Calculated properties

crystal & system & functional & remark & result \\
\hline
amorphous InGaZnO$_{4}$ surface at a coverage of 6.9 OH per nm² & C atom (bonded to H and 2 C, and to In of the surface) of intact adsorbed MgCp2, surface coverage 0.86 nm⁻² & r²SCAN+rVV10 & one small patch, and a learned potential made the glass; the surface is metastable, as it has a lower form; partly dissociated, with a bond stretched by over 18%; a bond of the surface opens & C-H bond distance 1.09 Å; min. C-C bond distance 1.44 Å; longest C–C bond length 1.47 Å; bond length between adsorbate C and surface In 2.31 Å; z − z(top heavy atom of the adsorbate-free surface) 0.6 Å \\
amorphous SiO$_{2}$ surface at a coverage of 4.1 OH per nm² & C atom (in a molecule with no bond to the surface; bonded to 3 H and C) of intact adsorbed butanal, surface coverage 0.69 nm⁻² & r²SCAN+rVV10 & one small patch, and a learned potential made the glass; the surface is metastable, as it has a lower form; at best metastable, as a reacted form is lower & C-H bond distance 1.09 Å; bond length d(C-C) 1.52 Å; z − z(top heavy atom of the adsorbate-free surface) -1.0 Å \\